Computed values

With DFT (PBEsol), we obtain for Mg₂O₃Zn in P3m1 (P = 6 GPa) a min. optical phonon freq. at Γ (imag. as negative) of 71.41 cm^-1, a lattice thermal conductivity at room temperature, averaged over x, y and z of 29.67 W/m-K, a lattice thermal conductivity κ⊥ (normal to c) at room temperature of 36.62 W/m-K, a lattice thermal conductivity in the c direction at room temperature of 15.77 W/m-K and a mean κ_lat of the monoisotopic crystal at room temperature of 31.89 W/m-K. With DFT (PBEsol), we obtain for NiPt₇ in Fm3̄m a min. optical phonon freq. at Γ (imag. as negative) of 82.27 cm^-1. With HSE06 hybrid DFT, we obtain for ilmenite lithium metaniobate (biaxially strained by +2% in the (112̄0) plane) a min. optical phonon freq. at Γ (imag. as negative) of 87.91 cm^-1. Calculations on Co₈Pd in I4/mmm ((001) biaxial strain, ε∥ = +3%, ε⊥ = 0) with DFT (PBEsol) yield a min. optical phonon freq. at Γ (imag. as negative) of 125.3 cm^-1. With PET-OMAD-S+D3(BJ) (machine-learned potential), we obtain for ordered In₀.₂Ga₀.₈P₀.₂As₀.₈ in R3m (biaxially strained by -0.75% in the (0001) plane) a min. optical phonon freq. at Γ (imag. as negative) of 33.40 cm^-1. Calculations on GeSbV in I4mm (cell parameters taken from VGeAs) with PET-OMAD-S (machine-learned potential) yield a min. optical phonon freq. at Γ (imag. as negative) of 203.1 cm^-1. With HSE06 hybrid DFT, we obtain for Sn2Ge3S2Te3 in Cm (+0.5% uniaxial strain along [100]) a min. optical phonon freq. at Γ (imag. as negative) of 35.87 cm^-1. With EAM (force field), we obtain for β1-Cu3Al in Fm-3m (-1% biaxial strain in the (111) plane) a min. optical phonon freq. at Γ (imag. as negative) of 159.7 cm^-1. Calculations on stannic sulfide in Fd3̄m with MACE-MPA-0 (machine-learned potential) yield a min. optical phonon freq. at Γ (imag. as negative) of 57.89 cm^-1. Calculations on I₆LaNa₂Tl in R3 with r2SCAN meta-GGA yield a min. optical phonon freq. at Γ (imag. as negative) of 26.72 cm^-1, an average ε∞ of 3.741, a polarization-averaged long-wavelength refractive index of 1.934 and a double refraction (ne − no) of 0.002. With DFT (PBEsol), we obtain for Sr4N2Se in Cmcm a min. optical phonon freq. at Γ (imag. as negative) of 39.26 cm^-1. Calculations on In6N3S2O in C2/m with DFT (PBEsol) yield a min. optical phonon freq. at Γ (imag. as negative) of -126.7 cm^-1. Calculations on GeNTi₂ in P6₃/mmc with r2SCAN meta-GGA yield a min. optical phonon freq. at Γ (imag. as negative) of 97.71 cm^-1. Calculations on Ir2RhAl3 in Cmmm (+1% biaxial strain in the (001) plane) with HSE06 hybrid DFT yield a min. optical phonon freq. at Γ (imag. as negative) of 112.5 cm^-1. With SevenNet-l3i5 (machine-learned potential), we obtain for Pd₄Ru₂Sc₃Zr₃ in I4/mmm (biaxially strained by -1.6% in the (110) plane) a min. optical phonon freq. at Γ (imag. as negative) of -27.31 cm^-1. Calculations on CaGa₄Pt₃ in P4/mmm with HSE06 hybrid DFT yield a min. optical phonon freq. at Γ (imag. as negative) of 58.54 cm^-1. With PET-OMat-S+D3(BJ) (machine-learned potential), we obtain for AsFO in P2₁ a min. optical phonon freq. at Γ (imag. as negative) of 65.41 cm^-1. With PET-OMAD-S (machine-learned potential), we obtain for HfZrB4 in P6/mmm a min. optical phonon freq. at Γ (imag. as negative) of 175.8 cm^-1. Calculations on BiCdInMg in Pmmm (under uniaxial strain of -2.4% in the [001] direction) with MACE-MPA-0 (machine-learned potential) (remark: doubtful: it relaxed to a cell whose proportions differ from the given one's by over 8%) yield a min. optical phonon freq. at Γ (imag. as negative) of 25.53 cm^-1. With SOGGA, we obtain for As₂GaIn₅Sb₄ in C2 ((001) biaxial strain, ε∥ = +4.5%, ε⊥ = 0) a min. optical phonon freq. at Γ (imag. as negative) of 44.97 cm^-1. Calculations on MgSe₃Zn₂ in P3m1 with DFT (PBEsol) yield a min. optical phonon freq. at Γ (imag. as negative) of 44.00 cm^-1, an average ε∞ of 6.501 and a polarization-averaged long-wavelength refractive index of 2.550. With GFN1-xTB (tight binding), we obtain for ordered AlP₀.₈As₀.₂ in I4̄m2 a min. optical phonon freq. at Γ (imag. as negative) of 70.67 cm^-1. Calculations on Rb2MgO2 in Ibam with HSE06 hybrid DFT yield a min. optical phonon freq. at Γ (imag. as negative) of 49.77 cm^-1. With vdW-DF3-opt2, we obtain for Hf₂InW in P4/mmm a min. optical phonon freq. at Γ (imag. as negative) of 96.44 cm^-1. Calculations on tin(IV) hydride in C2/c (P = 3 GPa) with PET-OMat-S+D3(BJ) (machine-learned potential) yield a min. optical phonon freq. at Γ (imag. as negative) of 61.80 cm^-1. With HSE06 hybrid DFT, we obtain for Heusler AlNi₂V a min. optical phonon freq. at Γ (imag. as negative) of 140.3 cm^-1. Calculations on AlY₂Zn in Amm2 with HSE06 hybrid DFT yield a min. optical phonon freq. at Γ (imag. as negative) of 117.3 cm^-1. With HISS, we obtain for RhV in Cmmm (biaxially strained by +4.5% in the (100) plane) a min. optical phonon freq. at Γ (imag. as negative) of 108.8 cm^-1. With MACE-MPA-0 (machine-learned potential), we obtain for K2YO6Br in Fm-3m a min. optical phonon freq. at Γ (imag. as negative) of 114.0 cm^-1. Calculations on ClLaTe in P4/nmm with r2SCAN meta-GGA yield a min. optical phonon freq. at Γ (imag. as negative) of 62.74 cm^-1, a lattice thermal conductivity at room temperature, averaged over x, y and z of 3.428 W/m-K, a lattice thermal conductivity κ⊥ (normal to c) at room temperature of 3.708 W/m-K, a lattice thermal conductivity in the c direction at room temperature of 2.867 W/m-K and a mean κ_lat of the monoisotopic crystal at room temperature of 3.488 W/m-K. Calculations on Se₂Ti₃ in I4/mmm with r2SCAN+rVV10 yield a min. optical phonon freq. at Γ (imag. as negative) of 85.37 cm^-1. Calculations on Mo2SSe2Te in R3m (-2.4% biaxial strain in the (0001) plane) with MACE-MPA-0+D3(BJ) (machine-learned potential) yield a min. optical phonon freq. at Γ (imag. as negative) of 17.98 cm^-1.